MACE-MPA-0 (machine-learned potential) predicts that rhombohedral Ti2Zr2MoC5 (space group R3m, no. 160) has a compression modulus of 256 GPa. PET-OMAD-S+D3(BJ) (machine-learned potential) gives trigonal TiAsCl (space group P3m1, no. 156) a compression modulus of 31 GPa. DFT-PBEsol predicts that tetragonal HfTaC2 (space group P4/mmm, no. 123) has a compression modulus of 301 GPa. PBE+D3(BJ) predicts that 1T-hafnium(IV) sulfide (space group P-3m1, no. 164) has a compression modulus of 40 GPa. In the lab, it shows a bulk modulus of 31.9 GPa.